Computed values

| crystal | space group | method | result |
|---|---|---|---|
| sodium magnesium tin bromide Na2MgSnBr6 | R3 | r2SCAN+rVV10 | m*_DOS (electrons) 2.2 m₀; Nc at 300 K 8.4e+19 per cm³; spacing of the two lowest CBs 0.47 eV; effective mass (holes) 5.4 m₀; density of states effective mass of holes 11 m₀; hole effective density of states (Nv) at 300 K 9.3e+20 per cm³ |
| manganese bromide MnBr2 | P-3m1 | r2SCAN+U+rVV10 | m*_DOS (electrons) 5.8 m₀; Nc at 300 K 3.5e+20 per cm³; ΔE to next CB (same spin) 0.82 eV; effective mass (holes) 2.4 m₀; density of states effective mass of holes 5.0 m₀; hole effective density of states (Nv) at 300 K 2.8e+20 per cm³ |
| CaSc2SiN4 | Cmcm | r2SCAN meta-GGA | m*_DOS (electrons) 0.53 m₀; Nc at 300 K 9.7e+18 per cm³; spacing of the two lowest CBs 0.48 eV; effective mass (holes) 0.73 m₀; density of states effective mass of holes 0.82 m₀; hole effective density of states (Nv) at 300 K 1.9e+19 per cm³ |
| SrCuCoF6 | C2 | r2SCAN+U | m*_DOS (electrons) 24 m₀; Nc at 300 K 3e+21 per cm³; ΔE to next CB (same spin) 2.34 eV; effective mass (holes) 49 m₀; density of states effective mass of holes 22 m₀; hole effective density of states (Nv) at 300 K 2.6e+21 per cm³ |
| barium hafnium selenide BaHfSe3 | C2/c | r2SCAN+rVV10 | m*_DOS (electrons) 0.19 m₀; Nc at 300 K 2e+18 per cm³; spacing of the two lowest CBs 1.57 eV; effective mass (holes) 0.57 m₀; density of states effective mass of holes 1.0 m₀; hole effective density of states (Nv) at 300 K 2.6e+19 per cm³ |
| potassium chromium oxide K2Cr3O10 | P2_1/c | r2SCAN meta-GGA | m*_DOS (electrons) 15 m₀; Nc at 300 K 1.5e+21 per cm³; spacing of the two lowest CBs 0.00 eV; effective mass (holes) 44 m₀; density of states effective mass of holes 22 m₀; hole effective density of states (Nv) at 300 K 2.5e+21 per cm³ |
| Bi3Se2S2Cl | C2/m | r2SCAN+rVV10 | m*_DOS (electrons) 0.19 m₀; Nc at 300 K 2.1e+18 per cm³; spacing of the two lowest CBs 0.81 eV; effective mass (holes) 0.33 m₀; density of states effective mass of holes 0.91 m₀; hole effective density of states (Nv) at 300 K 2.2e+19 per cm³ |
| AlCrF6 | P-31c | r2SCAN+U | m*_DOS (electrons) 30 m₀; Nc at 300 K 4e+21 per cm³; ΔE to next CB (same spin) 0.00 eV; effective mass (holes) 40 m₀; density of states effective mass of holes 34 m₀; hole effective density of states (Nv) at 300 K 4.9e+21 per cm³ |